cleavage of the Si–Ge bond by aqueous HF2⁻ in the SiH2(OH)-Ge(SiH3)3 cluster model of SiGe, plus 3 explicit H2O, etchant conc. 1 M, proceeding associatively; ωB97M-V/C-PCM//B3LYP-D4 (remark: this method missed its lab check; in ωB97M-V/SMD it lies below a neighboring minimum, so is no barrier from that side; the vibrations don't confirm a saddle); ΔG of TS2 vs. separated reactants (Si–Ge cleavage, 25 °C) 22.8 kJ mol⁻¹
the aqueous cleavage of the Si-O bond of Si(OH)3-OAs(OH)2 (a cluster model of arsenic-doped oxide) by H3PO4, 3 further explicit waters, etchant at 1 mol/L, associative path; PBE0-D3(BJ)/SMD//B3LYP-D4 (remark: this method missed its lab check; in ωB97M-V/SMD it lies below a neighboring minimum, so is no barrier from that side); ΔG of TS2 vs. separated reactants (H transfer, 25 °C) 50.7 kJ mol⁻¹
the aqueous cleavage of the Ge-O bond of GeH3-OH by HCl, 3 further explicit waters, etchant at 1 mol/L, its parts already together, associative path; r2SCAN-D4/SMD//B3LYP-D4 (remark: this method missed its lab check; no saddle was found, so a constrained structure stands in for it); ΔG of TS2 vs. separated reactants (Ge–O cleavage, 25 °C) 10.8 kJ mol⁻¹
the aqueous cleavage of the B-O bond of B(OH)2-OB(OH)2 (a cluster model of B2O3) by H3PO4, 3 further explicit waters, etchant at 1 mol/L, associative path; ωB97M-V/SMD//B3LYP-D4 (remark: this method missed its lab check; in ωB97M-V/SMD it lies below a neighboring minimum, so is no barrier from that side); ΔG of TS2 vs. separated reactants (H transfer, 25 °C) 42.9 kJ mol⁻¹